DFT results

1. trigonal TaWSe2Te2 in P3m1, neutral missing Te atom (site 3 of 4), 36-atom cell, from the pure elements: rev-vdW-DF2 (remark: doubtful: it includes the strain energy of another functional's geometry) defect formation enthalpy ΔHf 2.35 eV
2. Ag2TeI4 in I4/m, (100) surface, 8.0 Å film: HSE electron affinity 4.47 eV
3. tetragonal Ga2S2Te in I41md, Ca dopant on a Ga site, 4.17% Ca: GGA-PBEsol M_tot per cell 1 Bohr magnetons, maximum local spin moment 0.269 Bohr magnetons
4. CuTiGe in P63mc: r²SCAN+SOC (remark: doubtful: it includes the strain energy of another functional's geometry) E_f -0.43 eV atom⁻¹